Relaxed structures from a DFT study of interstitial H at the As core of the 90° Shockley partial in AlAs (F-43m)

They can include metastable forms and reference structures, such as a clean host or a free molecule. Learned potentials proposed many of the starting structures, and made any amorphous part.

The defect in the dipole's cell (Al288As288H, charge -2, net moment 1 μB), relaxed in r2SCAN:
577
Lattice="19.6482 -19.728 0.0167 22.0094 19.728 -0.0284 0 0 16.0645" pbc="T T T"
Al 22.727 -16.018 0.011
As 22.629 -13.556 0.01
Al 18.004 -12.732 0.008
Al 24.919 -12.69 0.006
As 10.982 -10.281 0.011
As 17.978 -10.269 0.01
As 24.897 -10.242 0.011
Al 20.303 -9.446 0.013
Al 27.208 -9.438 0.005
As 20.343 -6.987 0.018
As 27.23 -6.992 0.022
Al 15.715 -6.153 0.006
Al 22.665 -6.154 0.019
Al 29.54 -6.199 0.035
Al 8.608 -6.125 0.013
As 29.592 -3.752 0.045
As 8.517 -3.668 0.017
As 15.847 -3.697 0.006
As 22.788 -3.698 0.028
Al 3.816 -2.859 0.003
Al 18.211 -2.876 0.018
Al 25.115 -2.859 0.023
As 18.57 -0.433 0.013
As 25.42 -0.41 0.032
Al 1.109 0.418 0.006
Al 7.93 0.408 0.04
Al 20.893 0.415 0.015
As 28.161 2.83 0.01
As 35.507 2.817 0.024
As 21.184 2.87 0.015
As 14.393 3.013 -0.006
Al 23.516 3.705 0.02
Al 37.815 3.705 -0.015
Al 16.679 3.751 0.012
As 30.632 6.098 0.001
As 16.749 6.191 0.011
As 23.625 6.17 0.009
Al 19.044 6.998 0.007
Al 25.95 6.995 0.02
Al 32.976 6.951 -0.013
As 12.148 9.432 -0.005
As 19.065 9.449 0.001
As 25.992 9.459 -0.001
Al 14.458 10.206 0.012
Al 21.362 10.284 -0.006
Al 28.319 10.282 0.003
As 14.441 12.642 0.031
As 21.324 12.742 -0.019
As 28.297 12.748 -0.014
Al 16.728 13.468 -0.015
Al 23.628 13.571 -0.019
As 3.447 -0.412 0.069
Al 30.525 3.611 0.12
Al 31.917 -3.079 0.172
Al 13.964 0.615 0.265
As 32.444 -0.681 0.62
Al 11.641 0.61 1.371
As 34.742 -0.645 1.733
As 12.255 -3.579 1.863
As 10.957 2.935 1.929
As 16.991 -16.846 2.013
Al 19.296 -16.011 2.018
As 19.174 -13.553 2.015
As 26.061 -13.519 1.997
Al 14.473 -12.766 2.012
Al 21.485 -12.729 2.018
As 14.472 -10.282 2.011
As 21.454 -10.271 2.019
As 28.332 -10.269 2.009
Al 30.647 -9.51 2.021
Al 9.823 -9.405 2.024
Al 16.811 -9.45 2.02
Al 23.763 -9.434 2.023
As 30.637 -7.082 2.033
As 16.854 -6.981 2.028
As 23.796 -6.98 2.027
As 9.839 -6.91 2.017
Al 19.196 -6.162 2.028
Al 26.109 -6.157 2.028
Al 12.189 -6.064 1.953
As 5.034 -3.665 2.019
As 19.326 -3.701 2.04
As 26.209 -3.702 2.034
Al 35.164 -3.065 1.983
Al 21.67 -2.862 2.036
Al 14.699 -2.821 1.996
As 21.973 -0.41 2.045
As 28.783 -0.435 2.01
Al 17.534 0.4 2.05
Al 24.319 0.427 2.037
Al 39.37 0.428 1.977
As 4.222 2.874 2
As 17.758 2.86 2.019
As 24.667 2.881 2.03
Al 34.185 3.582 2
Al 20.061 3.698 2.026
Al 27.036 3.678 2.039
Al 6.484 3.763 1.967
Al 13.224 3.796 1.98
As 34.142 6.082 1.988
As 13.287 6.231 2.012
As 20.171 6.158 2.016
As 27.124 6.155 2.019
Al 8.709 7.022 1.966
Al 15.599 6.981 2.017
Al 22.479 6.998 2.017
Al 29.472 6.953 2.029
As 15.611 9.421 2.022
As 29.509 9.444 2.005
As 22.517 9.461 2.005
Al 17.906 10.242 2.011
Al 24.831 10.296 2.005
As 17.876 12.691 2.004
As 24.809 12.76 1.993
Al 20.16 13.542 1.993
Al 27.129 13.599 1.996
As 20.058 15.997 1.978
Al 22.337 16.847 1.978
As 22.031 19.303 1.989
Al 32.949 -6.356 2.086
Al 28.53 -2.897 2.054
Al 7.358 -2.788 2.058
As 15.258 -0.426 2.074
Al 4.649 0.429 2.054
As 31.754 2.775 2.095
As 32.933 -3.947 2.178
As 7.028 -0.339 2.182
Al 31.088 0.374 2.331
As 11.786 -0.39 3.684
Al 35.749 0.387 3.828
Al 11.199 -2.761 3.933
As 38.146 -0.426 3.902
As 20.446 -16.848 4.025
Al 22.745 -16.016 4.03
As 15.672 -13.572 4.015
As 22.63 -13.56 4.026
Al 17.999 -12.742 4.021
Al 24.928 -12.729 4.022
As 10.986 -10.278 4.025
As 17.979 -10.279 4.023
As 24.889 -10.278 4.028
Al 20.303 -9.452 4.027
Al 27.193 -9.47 4.022
Al 13.312 -9.405 4.011
As 20.347 -6.993 4.031
As 27.194 -7.032 4.036
As 13.334 -6.914 3.995
Al 29.505 -6.279 4.04
Al 22.667 -6.154 4.034
Al 15.696 -6.126 4.034
Al 8.682 -6.007 4.028
As 36.299 -3.785 4.018
As 15.795 -3.66 4.049
As 22.794 -3.698 4.039
As 8.713 -3.491 4.037
Al 3.799 -2.868 4.02
Al 18.18 -2.859 4.044
Al 25.12 -2.863 4.046
As 3.461 -0.416 4.02
As 25.419 -0.412 4.044
Al 1.144 0.427 4.003
Al 14.082 0.388 4.05
As 35.446 2.841 3.979
As 14.312 2.861 3.974
As 21.191 2.873 4.035
As 7.556 3.018 4.003
Al 16.613 3.676 4.017
Al 23.521 3.712 4.033
Al 37.783 3.69 3.975
Al 9.857 3.791 3.959
As 16.717 6.133 4.021
As 30.64 6.099 4.049
As 9.851 6.235 3.969
As 23.637 6.18 4.022
Al 12.15 7.019 4.016
Al 19.019 6.963 4.022
Al 25.966 7.009 4.02
Al 32.977 6.956 4.002
As 19.054 9.418 4.015
As 12.146 9.452 4.025
As 26.015 9.482 4.009
Al 14.467 10.194 4.041
Al 21.351 10.266 4.012
Al 28.347 10.323 4.004
As 21.32 12.724 4.001
As 28.358 12.811 3.997
Al 16.725 13.49 4.014
Al 23.621 13.56 3.999
As 23.509 16.017 3.988
Al 18.889 16.847 3.967
As 29.513 -3.861 4.056
Al 31.779 -3.048 4.149
As 18.544 -0.416 4.108
Al 20.879 0.418 4.071
Al 27.775 0.364 4.082
As 28.2 2.832 4.054
Al 30.605 3.602 4.107
As 14.457 12.62 4.068
Al 8.045 0.62 4.276
As 31.458 -0.659 4.484
Al 10.363 0.607 5.39
As 34.907 -0.483 5.888
Al 39.308 0.413 5.929
As 10.97 2.941 5.945
As 16.951 -16.856 6.016
Al 19.271 -16.026 6.028
As 19.163 -13.564 6.031
As 26.06 -13.516 6.046
Al 14.503 -12.731 6.022
Al 21.477 -12.738 6.035
As 14.488 -10.257 6.015
As 21.446 -10.279 6.037
As 28.338 -10.266 6.03
Al 9.822 -9.402 6.03
Al 16.824 -9.442 6.03
Al 23.755 -9.442 6.034
As 16.868 -6.981 6.029
As 23.785 -6.99 6.044
As 9.838 -6.909 6.034
Al 19.206 -6.162 6.039
Al 26.099 -6.176 6.047
Al 12.187 -6.063 6.023
As 5.011 -3.696 6.02
As 19.338 -3.706 6.04
As 12.245 -3.576 6.028
Al 21.681 -2.867 6.049
Al 35.141 -2.948 6.006
Al 7.323 -2.806 6.03
As 28.952 -0.518 6.011
As 4.215 2.881 6.029
As 17.729 2.858 6.034
As 24.663 2.885 6.04
Al 13.258 3.728 5.992
Al 20.045 3.688 6.035
Al 27.022 3.699 6.032
Al 34.254 3.673 6.019
Al 6.485 3.764 6.037
As 34.188 6.148 6.004
As 13.282 6.179 6.012
As 20.164 6.151 6.032
As 27.119 6.172 6.028
Al 8.713 7.019 5.99
Al 15.591 6.954 6.031
Al 22.475 6.99 6.027
Al 29.46 6.988 6.027
As 15.615 9.394 6.04
As 22.513 9.452 6.021
As 29.503 9.469 6.016
Al 17.908 10.23 6.021
Al 24.828 10.283 6.015
As 17.884 12.678 6.01
As 24.8 12.744 6.006
Al 20.16 13.551 6.004
Al 27.117 13.577 5.999
As 20.051 16.013 5.98
Al 22.333 16.859 5.99
As 22.018 19.318 5.97
Al 30.648 -9.486 6.051
As 30.642 -7.053 6.06
Al 32.95 -6.299 6.08
As 32.925 -3.87 6.119
As 26.189 -3.731 6.058
Al 28.492 -2.904 6.052
Al 14.659 -2.798 6.076
As 6.753 -0.407 6.109
As 22.014 -0.419 6.057
Al 4.483 0.42 6.067
Al 17.36 0.411 6.101
Al 24.338 0.427 6.055
As 31.932 2.794 6.094
As 14.974 -0.351 6.202
Al 32.633 0.389 6.282
As 10.22 -0.404 7.688
Al 10.836 -2.784 7.941
Al 35.993 0.386 7.86
As 20.428 -16.852 8.04
Al 22.726 -16.018 8.046
As 15.677 -13.561 8.033
As 22.629 -13.556 8.044
Al 18.003 -12.735 8.041
Al 24.919 -12.689 8.039
As 10.983 -10.269 8.041
As 17.978 -10.271 8.043
As 24.897 -10.242 8.044
Al 13.321 -9.432 8.028
Al 20.303 -9.447 8.047
Al 27.209 -9.437 8.038
As 13.365 -6.957 8.01
Al 15.718 -6.151 8.04
Al 8.609 -6.123 8.045
As 36.301 -3.808 7.99
As 15.85 -3.695 8.04
Al 3.816 -2.858 8.037
As 38.299 -0.438 7.976
Al 1.103 0.418 8.045
Al 27.823 0.382 7.992
As 28.193 2.849 8.026
As 35.464 2.826 8.015
As 7.622 2.883 8.017
As 21.179 2.87 8.045
As 14.393 3.013 8.027
Al 30.59 3.618 8.023
Al 23.507 3.707 8.04
Al 37.785 3.699 8.009
Al 9.877 3.775 7.961
Al 16.679 3.751 8.046
As 30.633 6.115 8.024
As 9.847 6.218 7.994
As 16.749 6.19 8.046
As 23.625 6.17 8.039
Al 12.153 6.994 8.021
Al 19.044 6.998 8.04
Al 25.953 6.993 8.033
Al 32.973 6.966 8.006
As 12.147 9.432 8.034
As 19.065 9.449 8.036
As 25.992 9.459 8.028
Al 14.462 10.195 8.043
Al 21.362 10.285 8.027
Al 28.315 10.292 8.02
As 21.325 12.743 8.016
As 28.296 12.755 8.016
Al 16.726 13.476 8.009
Al 23.628 13.573 8.014
As 23.517 16.031 8.002
Al 18.895 16.825 7.993
As 20.343 -6.987 8.053
As 27.232 -6.989 8.053
Al 22.666 -6.154 8.055
Al 29.544 -6.195 8.068
As 8.518 -3.667 8.051
As 22.792 -3.696 8.063
As 29.599 -3.744 8.068
Al 18.214 -2.874 8.054
Al 25.121 -2.859 8.064
As 3.442 -0.411 8.104
As 18.575 -0.432 8.05
As 25.452 -0.409 8.053
Al 7.931 0.408 8.075
Al 20.9 0.414 8.055
As 14.448 12.626 8.058
Al 31.921 -3.028 8.173
Al 13.964 0.615 8.298
As 32.464 -0.613 8.541
Al 11.642 0.61 9.404
As 34.775 -0.633 9.699
As 12.256 -3.578 9.896
As 16.97 -16.853 10.036
Al 19.279 -16.017 10.048
As 19.17 -13.557 10.048
As 26.061 -13.516 10.031
Al 14.477 -12.766 10.042
As 14.473 -10.282 10.043
As 28.332 -10.263 10.043
Al 12.191 -6.062 9.986
Al 35.145 -3.058 10
Al 14.7 -2.82 10.029
Al 39.324 0.417 10.016
As 4.223 2.875 10.033
As 10.958 2.936 9.963
Al 34.178 3.587 10.018
Al 27.001 3.681 10.024
Al 6.484 3.765 10.001
Al 13.225 3.797 10.014
As 34.146 6.084 10.004
As 13.288 6.232 10.046
As 20.172 6.159 10.048
As 27.121 6.159 10.042
Al 8.709 7.026 10.001
Al 22.479 6.999 10.046
Al 29.456 6.995 10.018
As 22.518 9.462 10.037
As 29.504 9.472 10.029
Al 17.904 10.249 10.042
Al 24.831 10.296 10.034
As 17.87 12.699 10.033
As 24.809 12.76 10.026
Al 20.154 13.548 10.025
Al 27.128 13.599 10.028
As 20.045 16.004 10.009
Al 22.326 16.851 10.009
As 22.001 19.305 10.018
Al 21.482 -12.73 10.051
As 21.455 -10.271 10.053
Al 30.643 -9.496 10.058
Al 9.827 -9.401 10.054
Al 16.812 -9.45 10.053
Al 23.764 -9.432 10.056
As 30.633 -7.066 10.073
As 16.857 -6.981 10.062
As 23.802 -6.978 10.061
As 9.84 -6.907 10.051
Al 32.948 -6.35 10.095
Al 19.198 -6.161 10.063
Al 26.116 -6.151 10.063
As 5.033 -3.665 10.054
As 19.332 -3.7 10.074
As 26.224 -3.697 10.071
Al 21.678 -2.862 10.074
Al 28.55 -2.895 10.091
Al 7.357 -2.787 10.091
As 15.259 -0.425 10.107
As 21.998 -0.41 10.08
As 28.806 -0.435 10.064
Al 4.646 0.429 10.088
Al 17.534 0.401 10.083
Al 24.356 0.416 10.076
As 31.734 2.782 10.054
As 17.758 2.861 10.053
As 24.648 2.877 10.05
Al 20.061 3.699 10.058
Al 15.599 6.982 10.052
As 15.611 9.422 10.059
As 32.921 -3.949 10.165
As 7.026 -0.338 10.215
Al 31.104 0.36 10.307
As 11.786 -0.39 11.716
Al 30.333 3.793 11.745
As 38.097 -0.423 11.946
Al 35.623 0.311 11.88
As 15.663 -13.591 12.046
Al 13.314 -9.406 12.043
As 13.334 -6.916 12.027
As 36.283 -3.775 12.045
Al 11.199 -2.762 11.965
As 3.449 -0.416 12.05
Al 1.127 0.424 12.031
As 35.419 2.794 11.996
As 14.314 2.862 12.007
As 7.557 3.019 12.035
Al 37.763 3.662 12.004
Al 9.858 3.793 11.991
As 9.852 6.237 12.001
Al 12.15 7.024 12.048
Al 25.961 7.012 12.044
Al 33.009 6.953 12.022
As 19.052 9.422 12.046
As 26.014 9.484 12.04
Al 21.35 10.268 12.044
Al 28.343 10.326 12.041
As 21.316 12.727 12.032
As 28.358 12.812 12.031
Al 16.716 13.502 12.042
Al 23.618 13.561 12.031
As 23.503 16.018 12.018
Al 18.874 16.861 12
As 20.442 -16.848 12.053
Al 22.741 -16.014 12.06
As 22.633 -13.556 12.058
Al 17.992 -12.751 12.054
Al 24.931 -12.719 12.055
As 10.987 -10.282 12.058
As 17.977 -10.285 12.056
As 24.899 -10.265 12.061
Al 20.302 -9.453 12.06
Al 27.204 -9.445 12.056
As 20.351 -6.993 12.064
As 27.221 -7.001 12.07
Al 22.673 -6.151 12.069
Al 29.529 -6.208 12.08
Al 15.696 -6.127 12.066
Al 8.682 -6.008 12.062
As 29.569 -3.773 12.11
As 15.796 -3.661 12.081
As 22.81 -3.695 12.074
As 8.713 -3.492 12.07
Al 31.853 -2.953 12.141
Al 3.794 -2.868 12.052
Al 18.181 -2.859 12.075
Al 25.141 -2.857 12.091
As 32.294 -0.598 12.107
As 18.548 -0.416 12.138
As 25.473 -0.408 12.09
Al 14.082 0.389 12.082
Al 20.884 0.417 12.098
As 28.112 2.831 12.074
As 21.192 2.873 12.066
Al 16.614 3.678 12.051
Al 23.521 3.713 12.066
As 16.718 6.135 12.056
As 23.636 6.18 12.053
As 30.628 6.181 12.072
Al 19.02 6.967 12.054
As 12.146 9.458 12.056
Al 14.463 10.208 12.072
As 14.447 12.637 12.094
Al 27.864 0.319 12.197
Al 8.045 0.621 12.308
H 31.39 2.785 13.064
Al 10.363 0.608 13.422
As 16.948 -16.863 14.046
As 14.484 -10.266 14.048
As 34.944 -0.502 14.042
Al 39.29 0.402 13.955
As 10.971 2.941 13.977
Al 13.259 3.729 14.023
As 34.181 6.121 14.041
As 13.283 6.181 14.042
Al 8.714 7.024 14.02
Al 24.828 10.282 14.05
As 17.878 12.683 14.039
As 24.799 12.743 14.037
Al 20.155 13.554 14.035
Al 27.117 13.575 14.035
As 20.043 16.014 14.009
Al 22.326 16.859 14.021
As 22.009 19.318 14.004
Al 19.267 -16.029 14.056
As 19.163 -13.566 14.063
As 26.061 -13.513 14.077
Al 14.501 -12.741 14.053
Al 21.478 -12.736 14.066
As 21.451 -10.275 14.069
As 28.339 -10.26 14.061
Al 30.648 -9.475 14.079
Al 9.825 -9.408 14.067
Al 16.821 -9.447 14.061
Al 23.761 -9.433 14.065
As 16.866 -6.985 14.06
As 23.8 -6.978 14.076
As 30.643 -7.041 14.09
As 9.838 -6.914 14.066
Al 32.947 -6.275 14.111
Al 19.205 -6.164 14.069
Al 26.116 -6.15 14.08
Al 12.186 -6.065 14.056
As 5.01 -3.698 14.05
As 19.338 -3.708 14.07
As 26.235 -3.702 14.097
As 12.244 -3.578 14.06
Al 35.154 -2.952 14.061
Al 21.682 -2.868 14.077
Al 7.322 -2.806 14.061
Al 14.658 -2.799 14.107
Al 28.537 -2.802 14.106
As 6.752 -0.407 14.137
As 22.015 -0.419 14.084
As 29.108 -0.441 14.14
Al 4.481 0.42 14.094
Al 17.359 0.412 14.129
Al 24.343 0.42 14.082
As 4.214 2.881 14.058
As 17.732 2.858 14.067
As 24.66 2.883 14.076
Al 34.354 3.647 14.067
Al 20.049 3.688 14.068
Al 27.005 3.722 14.094
Al 6.485 3.766 14.067
As 20.165 6.152 14.063
As 27.104 6.184 14.064
Al 15.59 6.962 14.063
Al 22.476 6.99 14.061
Al 29.437 6.99 14.09
As 15.611 9.404 14.072
As 22.513 9.452 14.052
As 29.502 9.468 14.054
Al 17.906 10.235 14.052
As 32.921 -3.846 14.15
As 14.973 -0.352 14.233
Al 32.55 0.16 14.341
As 32.089 2.637 14.446
As 10.22 -0.405 15.718
As 13.363 -6.962 16.042
As 36.31 -3.821 16.038
Al 10.835 -2.785 15.972
As 38.326 -0.444 16.033
Al 27.787 0.346 15.989
Al 36.024 0.373 15.982
As 7.622 2.883 16.047
Al 9.876 3.775 15.991
As 9.848 6.218 16.023
As 23.518 16.029 16.03
Al 18.902 16.819 16.034
As 20.429 -16.852 16.068
As 15.678 -13.559 16.067
Al 13.318 -9.437 16.061
Al 12.154 6.994 16.05
